r²SCAN+rVV10 run on Bi single atom on pristine 1T-phase HfSe2 monolayer, free-standing (remark: this method missed its lab check; may not be converged) finished: E_bind at the most favourable binding site, free-atom reference, positive when bound = 0.26 eV, transition-state energy for penetration relative to the free atom = 3.01 eV, lowest-energy-site energy with respect to bulk bismuth = 2.28 eV, energy at the through-sheet saddle point with respect to bulk bismuth = 5.56 eV
transition-state theory on r²SCAN+rVV10 run on pristine Cu(111), reaction [C6H6N]* + SiH2I2 → I* + [C6H6N]SiH2I at a full inhibitor layer of aniline (bound by aniline → C6H6N* + ½ H2; 5.4 per nm²), less one molecule per cell,, cell footprint 1.48 nm², gas pressure set to 10 Pa (remark: not checked against measurements; from a constrained structure, not a true saddle; the top may be a constrained point on the way into the layer; with estimated vibrations) finished: common logarithm of the net per-site reaction rate in s⁻¹ at 250 °C, competition from other reactions ignored = -4.3, common logarithm of the net per-site reaction rate in s⁻¹ at 400 °C, competition from other reactions ignored = -3.1, common logarithm of the net per-site reaction rate in s⁻¹ at 550 °C, competition from other reactions ignored = -2.3
LAK on r²SCAN geometries run on amorphous indium-gallium oxide (1:5 In:Ga), Ga atom (neighbours O at 1.82, 1.84, 1.86 and 1.91 Å; nearest metal Ga at 3.05 Å; 3.73 Å from the defect) at an O vacancy (charge +1; the missing O was bonded to 1 In and 2 Ga; nearest metals Ga at 1.6 Å, Ga at 1.7 Å, In at 2.6 Å, Ga at 3.3 Å and In at 3.7 Å) (remark: not checked against measurements; a learned potential made the glass; the isotropic part lacks core polarization; this form is never the stable one in HSE06) finished: Ga-69 isotropic HFCC = 68.5 MHz, principal value of A(⁶⁹Ga) with the smallest magnitude = 64.4 MHz, gallium-69 principal hyperfine parameter A of intermediate magnitude = 64.9 MHz, ⁶⁹Ga hyperfine principal value (largest in magnitude) = 76.3 MHz
B2GP-PLYP-D3(BJ)//ωB97X-D3(BJ) run on gas-phase dissociative electron attachment e⁻ + InCl2(NMe3) → InCl2⁻ + NMe3 (remark: not checked against measurements) finished: thermochemical threshold E_th(0 K) = -2.14 eV
DFT (r2SCAN) run on beta-Si3N4 (P63/m), Ge on N's site, charge +3, on the N site with 3 Si at 1.73 to 1.74 Å (remark: such values missed their lab check) finished: initial-state N 1s core-level binding-energy shift relative to the perfect crystal, averaged over 2 atoms 3.6 Å from the defect center = 1.35 eV, N 1s initial-state CLS (binding-energy scale, perfect-crystal reference) of one atom at a distance of 4.4 Å from the defect centre = 3.13 eV
r²SCAN + Boltzmann transport with a constant relaxation time run on LaCuSi (P63/mmc), r2SCAN structure (remark: this method missed its lab check on Hall coefficients for a constant mean free path; the mean Hall coefficient's sign depends on the scattering that is assumed; so anisotropic that a polycrystal's value can lie far from the mean) finished: ordinary low-field Hall coefficient R_H for B ∥ a at 295 K (negative for electrons) = 7.80 ×10⁻¹⁰ m³/C, ordinary Hall coefficient R_0 in the low-field limit (T = 295 K, H ∥ c, negative for electrons) = 23.9 ×10⁻¹⁰ m³/C, ordinary ⟨R_H⟩ (295 K, B → 0, orientation average) = 13.2 ×10⁻¹⁰ m³/C
DFT (r2SCAN) run on GaAs (F-43m), in tension along [221], other stresses relaxed finished: minimum eigenvalue of the acoustic tensor at 15% tensile strain = 12.2 GPa
DFT (r2SCAN) run on W (Im-3m), Ru migration by the vacancy mechanism, on W's site, paired with a vacancy of W (remark: not checked against measurements) finished: migration energy for three-dimensional diffusion = 1.79 eV, highest saddle-point energy for solute jumps, relative to the most stable solute–vacancy pair = 1.40 eV, solute–vacancy binding energy (positive = attractive) = 0.52 eV